{"formula": "a-In–Ga–Zn–O with cation ratio In:Ga:Zn = 2:3:1", "case": "interstitial H (charge 0; as H on metal; nearest metals Zn at 1.8 Å, Ga at 2.6 Å, Ga at 2.7 Å, Ga at 2.9 Å and Zn at 3.1 Å)", "xc": "HSE06", "remark": "not checked against measurements; a learned potential made the glass", "energy gained per defect on disproportionation into the two neighbouring charge states, positive if this form is never stable, hydride only at -1 [eV]": 2.00}